First-principles data

Hf-substituted anatase TiO$_{2}$ (4 Hf on Ti sites per 8 formula units), one quasi-random cell, stress-free, space group P21, the ideal anatase cell's axes a ≤ b by DFT (PBEsol) (remark: not checked against measurements; includes local shifts around the defects) → average Ti polar off-centering along a 0.034 Å, average polar shift of Ti in the b direction 0.034 Å, site-averaged Ti polar displacement δ$_{c}$ 0.000 Å
amorphous HfO2 with 6.7 OH per nm², reaction [C6H6N]* + Hf(OtBu)4 → OtBu* + [C6H6N]Hf(OtBu)3 (Hf(OtBu)4 = tetrakis(tert-butoxo)hafnium) at a full inhibitor layer of aniline (bound by aniline + OH* → C6H6N* + H2O; 4.2 per nm²), less one molecule per cell,, 1.19 nm² cell by rev-vdW-DF2//r2SCAN+rVV10 (remark: not checked against measurements; one patch of a glass that a learned potential made) → final-state energy with products adsorbed, relative to reactants at infinite separation 1.03 eV, reaction energy from the separated reactants to the separated products 0.19 eV
SiN:H (Si-rich, amorphous, H content 13 at.%, model Si$_{52}$N$_{56}$H$_{16}$), reaction Si-Si + HF → Si-F + H-Si of one molecule with one Si-Si bond, at one 2.41 Å bond picked as typical, with the attacked Si bonded to 1 H, 2 N and 1 Si, and the leaving Si to 3 N and 1 Si at angles of 107°, 110° and 111° to the bond by r2SCAN+rVV10 (remark: not checked against measurements; the glass is a bond-switching model) → energy of the pre-reaction complex relative to the gas-phase molecule and the bare glass -0.10 eV
borophosphosilicate glass (Si$_{28}$B$_{6}$P$_{4}$O$_{75}$, B:P:Si = 3:2:14), reaction Si-O + NH3 → Si-NH2 + H-O of one molecule with one Si-O bond, mean over 3 typical bonds by r2SCAN on r2SCAN+rVV10 geometries (remark: barely checked against measurements; the glass is a bond-switching model; probably about 0.2 eV too low, to judge by coupled cluster on molecules; at some sites a higher saddle may lie on the way) → barrier height ΔE‡ relative to the infinitely separated molecule and glass 1.95 eV
dissociation of adsorbed HCOOH into adsorbed COOH and H on Ru(0001) at an EtCp precoverage of 1.9 nm⁻², 1.59 nm² cell by RPBE//rev-vdW-DF2 → activation energy (E$_{a}$) relative to the adsorbed reactant state 0.83 eV, reverse reaction barrier with respect to separately adsorbed products 1.33 eV
a-In-Ga-O (cation ratio In:Ga = 3:1), O atom (bonded to 3 In and 1 Ga at 2.08 to 2.14 Å), defect-free, quenched sample 2 by r2SCAN meta-GGA (remark: such values missed their lab check; a learned potential made the glass) → oxygen-17 quadrupolar coupling C_Q -2.13 MHz, asymmetry η$_{Q}$ of the quadrupole coupling tensor 0.71
fcc Pb, r2SCAN structure by PBEsol + Boltzmann transport with a constant mean free path (remark: the same calculation in r2SCAN missed its lab check; the mean Hall coefficient's sign depends on the scattering that is assumed) → weak-field ordinary Hall coefficient at 295 K -0.317 ×10⁻¹⁰ m³/C
the gas-phase reaction HfI4 + cyclo[NHSiH2NHSiH2] → Hf(cyclo[NSiH2NHSiH2])I3 + HI, second reactant: a molecular model of a silazane ring of two Si; surface modeled: silicon nitride by transition-state theory with Eckart tunneling on ωB97M-V//ωB97X-D3(BJ) (remark: not checked against measurements; a structure keeps a stray imaginary mode) → log10 of the high-pressure-limit rate constant (cm³ molecule⁻¹ s⁻¹) at 100 °C -20.2, log10 of the high-pressure-limit rate constant (cm³ molecule⁻¹ s⁻¹) at 200 °C -19.1, log10 of the high-pressure-limit rate constant (cm³ molecule⁻¹ s⁻¹) at 300 °C -18.3, log10 of the high-pressure-limit rate constant (cm³ molecule⁻¹ s⁻¹) at 400 °C -17.7
Si(100)-(2×1), with one H on each dimer atom, etch step (*Si)SiF3 + H2O2(g) → *Si(OH) + SiF3(OH)(g) (H2O2 breaking the last Si-Si back bond; once the site has reacted with 2 HF), 1.18 nm² cell by RPBE//r2SCAN+rVV10 (remark: not checked against measurements) → initial-state adsorption energy E$_{ads}$ (negative values indicate binding) 0.13 eV, reaction energy from the separated reactants to the separated products -5.08 eV
gas-phase dissociation GeHMeCl2⁺ → GeHCl2⁺ + CH3 by ωB97M-V//ωB97X-D3(BJ) (remark: not checked against measurements) → E$_{diss}$ at 0 K 0.97 eV
hydrogen–vacancy complex (one H in V_O) in low-density amorphous InGaZnO$_{4}$ with ρ = 5.53 g/cm³, mean over sites by r2SCAN + transition-state theory (remark: a learned potential made the glass; not checked against measurements) → log10(rate/s⁻¹) at T = 100 °C, hydroxyl formation from H bound to metal, lowest-barrier hop, defect charge +1 0.1, log10(rate/s⁻¹) at T = 250 °C, hydroxyl formation from H bound to metal, lowest-barrier hop, defect charge +1 3.8, log10(rate/s⁻¹) at T = 400 °C, hydroxyl formation from H bound to metal, lowest-barrier hop, defect charge +1 5.9
Hf(NEt2)4 adsorbed on amorphous SiO2 with 2.1 OSiMe3 and 2.1 OH per nm², coverage 0.69 per nm², intact by rev-vdW-DF2//r2SCAN+rVV10 (remark: not checked against measurements; one small patch, and a learned potential made the glass; the surface is metastable, as it has a lower form) → E$_{ads}$ (negative for stable adsorption) -0.83 eV
one Cl atom replacing one O atom in amorphous In-Ga-Zn oxide (In:Ga:Zn atomic ratio 2:1:1), charge -1, as a chloride ion, with two electrons trapped near it, with Cl bonded to In at 2.49 Å, In at 2.56 Å, Zn at 2.79 Å, In at 2.84 Å by r2SCAN meta-GGA (remark: a learned potential made the glass; in a larger cell the conduction band may take its electrons) → highest harmonic vibrational frequency of the defect atoms (host fixed) 266 cm^-1, net charge on that Cl (Bader partitioning) -0.63 e
H$_{2}$SO$_{4}$-promoted Si–O hydrolysis in water of Si(CH$_{3}$)$_{3}$-OSiH$_{3}$ (a cluster model of low-k organosilicate glass), 3 further explicit waters, etchant at 1 mol/L, its parts already together, associative path by PBE0-D3(BJ)/SMD//B3LYP-D4 (remark: this method missed its lab check) → ΔG‡ at 25 °C (maximum rise in G from the reactants or any prior minimum) 95.3 kJ/mol, log10 of the reaction rate per bond in 1/s from the Eyring equation at 25 °C with the preassociated etchant complex at 1 M -3.9
TaN (space group Fm-3m, cubic), in tension along [111], other stresses relaxed by r2SCAN meta-GGA (remark: not checked against measurements; in r2SCAN the structure is unstable, or nearly so, even before it's strained; another distortion may set in much earlier; earlier instabilities weren't tested) → ε$_{eng}$ at peak tensile stress 52.5 %
non-crystalline In–Ga–Zn oxide with [In]:[Ga]:[Zn] = 1:4:1, O atom (bonded to 1 In and 3 Ga; 3.05 Å from the defect) at an O vacancy (charge 0; the missing O was bonded to 1 In and 2 Ga; nearest metals Ga at 1.3 Å, Ga at 1.7 Å, In at 2.5 Å, Ga at 3.1 Å and Ga at 3.4 Å) by HSE06 on r2SCAN geometries (remark: such values missed their lab check; a learned potential made the glass) → oxygen-17 quadrupolar coupling C_Q 1.81 MHz
adsorbate-free CoSi$_{2}$(111) cut to expose an intact Si-Co-Si sandwich layer, surface Si atom (bonded to 3 Co and 2 Si, and to Cl and Ti of the adsorbate; 0.1 Å below the adsorbate-free surface's top heavy atom) beside reacted TiCl4 (split into Cl3Ti (on Co and Si) and Cl (on Co and Si)), coverage 0.91 per nm² by r2SCAN ΔSCF on r2SCAN+rVV10 geometries (remark: its lab check passed, but had no case like this; other products may be lower) → Si 2p3/2 binding energy (referenced to the Fermi level, calibrated to one measured line) 99.57 eV, Si 2p3/2 binding energy shift relative to the substrate peak 0.18 eV, initial-state term of ΔE$_{B}$(Si 2p3/2) relative to the substrate line 0.18 eV, final-state term of ΔE$_{B}$(Si 2p3/2) relative to the substrate peak 0.00 eV
rutile-type TiO$_{2}$ with 1 Gd and 1 Ta substituted on the Ti sublattice per 8-formula-unit cell, lowest arrangement found, stress-free, space group P1 by r2SCAN+rVV10 (remark: not checked against measurements) → average Ti–ligand bond length 1.939 Å, shortest Ti–ligand distance 1.813 Å, effective coordination number of Ti 5.4, greatest distance of any Ti atom from its ideal site 0.29 Å, average Gd–ligand bond length 2.219 Å, shortest Gd–ligand distance 2.185 Å
Pca2₁ ZrO$_{2}$ with 3.12% Cd on cation sites, compensated by vacancies on 1.56% of O sites, stress-free, one quasi-random Zr31CdO63 cell, uniform polarization reversal through the tetragonal structure by r2SCAN+rVV10 → mean anion shift relative to the cation sublattice 0.539 Å, effective anion charge averaged over the switching path -1.97 e
outward O diffusion at Nb(110), 1.6 O atoms/nm², from its most stable site 2.15 to 4.3 Å deep to that up to 2.15 Å deep by rev-vdW-DF2 + harmonic transition-state theory → log₁₀ rate constant (s⁻¹) at 200 °C -3.1, log₁₀ rate constant (s⁻¹) at 300 °C -0.3, log₁₀ rate constant (s⁻¹) at 400 °C 1.7
Ti (space group P6$_{3}$/mmc, hexagonal), in shear on (0001) along [2-1-10], other stresses relaxed by r2SCAN meta-GGA (remark: in r2SCAN the structure is unstable, or nearly so, even before it's strained; sensitive to the electronic smearing) → true shear stress at a shear strain of 1.4% 0.74 GPa, true shear stress at a shear strain of 3.5% 1.82 GPa, true shear stress at a shear strain of 7% 3.49 GPa, true shear stress at a shear strain of 10.5% 4.82 GPa, true shear stress at a shear strain of 14% 5.73 GPa, true shear stress at a shear strain of 17.5% 6.21 GPa
amorphous WO$_{3}$ with 4.1 OH/nm² (model of the native oxide on W), reaction O-H* + Ru(EtCp)2 → O-Ru(EtCp)* + EtCpH (Ru(EtCp)2 = bis(ethylcyclopentadienyl)ruthenium) at a full inhibitor layer of trimethoxy(propyl)silane (bound by Si(nPr)(OMe)3 + H* → SiC5H13O2* + CH4O; 2.0 per nm²), less one molecule per cell,, 1.46 nm² cell by optB88-vdW//r2SCAN+rVV10 (remark: not checked against measurements; one patch of a glass that a learned potential made) → final-state energy with products adsorbed, relative to reactants at infinite separation -0.47 eV, reaction energy from the separated reactants to the separated products 0.69 eV
rutile-phase TiO$_{2}$, (111) film at +3% biaxial strain, space group Cc, the ideal rutile cell's axes a ≤ b, single domain at 0 K and fixed strain by r2SCAN+rVV10 with PBEsol's Born charges and ε∞ (remark: this method missed its lab check; functionals disagree on how polar it is; the cell is polar, so this may be a frozen ferroelectric's response; undoped rutile TiO2 comes out much too soft) → mean static relative permittivity 213, static k value in the film thickness direction 197, static dielectric tensor component ε$_{aa}$ 151, total (electronic + ionic) dielectric constant along b 151, static permittivity parallel to the c axis 337
amorphous Si$_{3}$N$_{4}$ film surface with NH$_{2}$ and NH site densities of 4.3 and 4.3 nm⁻², respectively, tricarbonyl(trimethylenemethane)ruthenium adsorbed on a full inhibitor layer of pivalic acid (bound by tBuCOOH + NH2* → C5H9O2* + NH3; 3.4 per nm²), less one molecule per cell,, 1.16 nm² cell by HSE06-D3(BJ)//r2SCAN+rVV10 (remark: not checked against measurements; one patch of a glass that a learned potential made; the slab has a lower form) → adsorption energy of the intact molecule, negative when bound -0.72 eV